Formula, Symmetry, Functional, Result
NaIrIn3, Cmmm, r²SCAN, nearest-neighbour bond length d(Ir–In) 2.61 Å; nearest-neighbour bond length d(Na–Ir) 3.13 Å
RbCuZrS3, Cmcm, r²SCAN, shear modulus 28.8 GPa; E-modulus 70.8 GPa; lateral contraction ratio ν 0.23; crystallographic density Dx 4.09 g/cm³; modulus of hydrostatic compression 39.9 GPa; universal anisotropic index 1.4
LaNiGa3, I-4m2, r²SCAN, interband imaginary permittivity ε″ at 3 eV 14; interband imaginary permittivity ε″ at 5 eV 11
MgNbZnIn, Pmmm, r²SCAN, V/N 18.0 Å3/atom
C6H14Cl2FeNO5, P-1, r2SCAN+rVV10, net magnetic moment μ 0.00 μB/atom
Pd7AlGe2, I4/mmm, r²SCAN, real permittivity ε′ at 633 nm -8.5; imaginary relative permittivity (2nk) at 633 nm 20
Ba2Al7Ge, P-4m2, r²SCAN, maximum ρλ over the transport axes 130 ×10⁻¹⁶ Ω m²
Cs8I4Cl3F, R-3m, r2SCAN+rVV10, mean Bader effective charge QB of Cs 0.83 e; mean Bader effective charge QB of I -0.80 e; mean Bader effective charge QB of Cl -0.86 e; mean Bader effective charge QB of F -0.90 e
Pb2YNpO6, P21/c, r2SCAN+U, net magnetic moment μ 0.00 μB/atom
Y12In3Al, P4/mmm, r²SCAN, occupation n_3p per Al atom 2.5; EF-referenced center of mass of the occupied Al 3p partial DOS -1.60 eV
Cs3Nd2ErSe6, C2/m, r2SCAN+rVV10 shifted to the HSE06 gap, n(0) 2.29; high-frequency dielectric constant 5.23; n(589 nm) 2.44; Δn(λ → ∞) 0.085; Δn at 589 nm 0.121; Abbe number Vd 9.9
TiAgAl, Imma, r²SCAN, maximum ρλ over the transport axes 17.6 ×10⁻¹⁶ Ω m²; degree of spin polarization of the current -4 %
WCr2Al, Fm-3m, r²SCAN, net magnetic moment μ 0.75 μB/atom
CrTiS3, R-3, r²SCAN, nearest-neighbour bond length d(Cr–S) 2.39 Å; nearest-neighbour bond length d(Ti–S) 2.44 Å
Ta8Al, I4/mmm, r²SCAN, theoretical electronic band gap Eg with SOC included 0.00 eV
Cs2YMn3Cl12, R-3m, r2SCAN+U+rVV10, net magnetic moment μ 0.78 μB/atom